{"compound": "bare Pt(111) surface", "system": "one impact of a neutral 4 eV Xe atom, incidence angle 45° from the surface normal, impact parameters 1.63 and 1.95 Å to two top-layer Pt atoms, slab at 0 K, depth measured from the topmost host atom, positive inward", "method": "r2SCAN molecular dynamics", "remark": "one trajectory, not a mean", "substrate kinetic energy E_k at 159.9 fs [eV]": 0.30, "substrate kinetic energy E_k at 171.9 fs [eV]": 0.49, "substrate kinetic energy E_k at 243.9 fs [eV]": 0.48, "substrate kinetic energy E_k at 315.9 fs [eV]": 0.45, "substrate kinetic energy E_k at 387.9 fs [eV]": 0.90, "substrate kinetic energy E_k at 459.9 fs [eV]": 0.52}
{"compound": "bare W(100) surface", "system": "one impact of a neutral 8 eV He atom, normal incidence, impact parameters 1.87 and 1.94 Å to two top-layer W atoms, slab at 0 K, depth measured from the topmost host atom, positive inward", "method": "r2SCAN molecular dynamics", "remark": "one trajectory, not a mean", "substrate kinetic energy E_k at 22.8 fs [eV]": 0.29, "substrate kinetic energy E_k at 27.9 fs [eV]": 0.49, "substrate kinetic energy E_k at 32.1 fs [eV]": 0.52, "substrate kinetic energy E_k at 35.8 fs [eV]": 0.50, "substrate kinetic energy E_k at 42.8 fs [eV]": 0.40, "substrate kinetic energy E_k at 46.3 fs [eV]": 0.35}
{"compound": "bare Si(100), with buckled dimers (p(2×2))", "system": "one impact of a neutral 5 eV H atom, incident along the normal, aimed at a point 0.1 Å from the highest Si atom, on a line that passes 0.10 Å from Si at the top and 1.82 Å from Si 1.4 Å below the top, slab at 0 K, depths below the host's highest atom, negative above it", "method": "r2SCAN molecular dynamics", "remark": "one trajectory, not a mean", "substrate kinetic energy E_k at 0.3 fs [eV]": 0.00, "substrate kinetic energy E_k at 2.3 fs [eV]": 0.00, "substrate kinetic energy E_k at 4.1 fs [eV]": 0.00, "substrate kinetic energy E_k at 5.8 fs [eV]": 0.01, "substrate kinetic energy E_k at 6.9 fs [eV]": 0.22, "substrate kinetic energy E_k at 8.7 fs [eV]": 1.05}
{"compound": "fluorinated m-HfO2(-111) (18.3 F/nm²)", "system": "one impact of a neutral 35 eV Ar atom, incident along the normal, aimed at a point 0.1 Å from the highest Hf atom, on a line that passes 0.54 Å from F 1.8 Å above the top and 0.10 Å from Hf at the top, slab at 0 K, depths below the host's highest atom, negative above it", "method": "r2SCAN molecular dynamics", "remark": "one trajectory, not a mean", "substrate kinetic energy E_k at 214.7 fs [eV]": 10.39, "substrate kinetic energy E_k at 298.1 fs [eV]": 9.22}
{"compound": "graphite(0001) surface", "system": "one impact of a neutral 14 eV Ar atom, incidence angle 60° from the surface normal, impact parameters 1.62 and 0.99 Å to two top-layer C atoms, slab at 0 K, depth measured from the topmost host atom, positive inward", "method": "r2SCAN molecular dynamics", "remark": "one trajectory, not a mean", "substrate kinetic energy E_k at 51.2 fs [eV]": 1.48, "substrate kinetic energy E_k at 70.5 fs [eV]": 1.91, "substrate kinetic energy E_k at 89.8 fs [eV]": 2.05, "substrate kinetic energy E_k at 109 fs [eV]": 1.97, "substrate kinetic energy E_k at 128.2 fs [eV]": 1.60, "substrate kinetic energy E_k at 170.3 fs [eV]": 2.31}